Computed values

thermal ALD cycle RuCl4/purge/1,3-cyclohexadiene/purge for Ru growth on Ru(0001), doses: 10 Pa for 2 s then 100 Pa for 10 s, with 5 s purges, chd: 1,3-cyclohexadiene / a mean-field microkinetic model on r²SCAN+rVV10//rev-vdW-DF2 (worse than guessing on published processes) (remark: this model missed its lab check; the precursor may be bound too weakly, as this method favours another spin; no growth of Ru, with solid C favoured; that may be false, as this functional puts deposition too far uphill; the outcome rests on a by-product's vapour pressure, which is very unsure) / net Ru deposition per ALD cycle at 400 °C: 0.0084 atoms/nm²
F⁻ attack on the germanium model cluster Ge(GeH3)F2-GeH3 with Ge–Ge bond rupture in aqueous solution, 3 extra explicit H2O, [etchant] = 1 M, associative pathway / LC-ωPBE-D3(BJ)/SMD//B3LYP-D4 (remark: this method missed its lab check) / Gibbs energy change ΔG for forming the prereaction complex from the separated reactants at 25 °C: 34.6 kJ/mol / Gibbs free energy of the first intermediate (adduct) relative to the separated reactants at 25 °C: 20.9 kJ/mol / free energy of the second transition state (formation of the Ge–O bond) relative to the isolated reactants at 25 °C: 79.5 kJ/mol / Gibbs free energy of the second intermediate (adduct) relative to the separated reactants at 25 °C: 75.1 kJ/mol / Gibbs energy of the third transition state relative to the separated reactants (Ge-Ge breaks, 25 °C): 148.3 kJ/mol / G(Int3) − G(separated reactants) at 25 °C (Int3: bond cleaved, new group on the centre): 134.6 kJ/mol
aqueous conversion of [VOF(OH)2] (tetrahedral, singlet) to [VO2F(H2O)2] (trigonal bipyramidal, singlet), balanced with H2O(l) / PBE0-D3(BJ)/SMD//B3LYP-D4 with no outer waters (remark: not checked against measurements) / standard Gibbs energy change at 25 °C: 31.0 kJ/mol
Si-N bond scission by aqueous HF in Si(NH2)3-N(SiH3)2 (a model cluster for Si3N4), 3 extra explicit H2O, [etchant] = 1 M, associative pathway / LC-ωPBE-D3(BJ)/SMD//B3LYP-D4 (remark: this method missed its lab check) / free energy of adduct intermediate IM3 with respect to the isolated reactants at 25 °C: -52.1 kJ/mol / fourth transition-state free energy with respect to infinitely separated reactants (2 hydrogen transfers, 25 °C): 13.5 kJ/mol / Gibbs free energy change from the separated reactants to the fourth intermediate (an adduct) at 25 °C: 9.6 kJ/mol / Gibbs energy ΔG of the post-reactive complex relative to the reactants at infinite separation (25 °C): -70.6 kJ/mol
hydroxylated α-Al2O3(0001) surface with 15.3 bridging OH groups per nm², band of the bend of OH bonded to two Al and Hf (the lower in wavenumber of 2 such; 2 modes per cell) at the reacting site before the step O-H* + O-HfCl3* → (O)2HfCl2* + HCl (earlier: HfCl4 binds at O-H and loses Cl as HCl), in-plane cell area of 1.4 nm² / PBEsol (remark: not checked against measurements) / infrared intensity I⊥ (per cell, field perpendicular to the surface plane): 8.7 km/mol
OH-covered bixbyite-type In2O3(111) with 3.4 nm⁻² bridge-bonded OH, after one-for-one Br-for-OH exchange of 2.3 OH nm⁻², surface area of 1.78 nm² per cell / r²SCAN+rVV10 (remark: from a provisional projection) / back-bond strength as mean ICOHP before modification, In–O bonds that stay intact at surface In bonding to 1 added Br: -3.46 eV / back-bond strength as mean ICOHP after modification, intact In–O bonds of surface In bonded to 1 added Br: -3.54 eV
the gas-phase dissociation SiMeF3 → SiF3 + CH3 / ωB97M-V//ωB97X-D3(BJ) (remark: not checked against measurements) / bond dissociation energy at 0 K: 4.44 eV
AlHBr2(a) → AlHBr(a) + Br(a) on the Mo(110) facet / harmonic transition-state theory on r²SCAN+rVV10//rev-vdW-DF2 (remark: the same calculation in rev-vdW-DF2 missed its lab check on barriers; a bond is so stretched that an adsorbate may be little more than its pieces; the saddle is mainly another motion than the bond's breaking) / log₁₀(k_−1/s⁻¹), reverse step, per site with θ = 1 for each reacting adsorbate, T = 300 °C: 6.5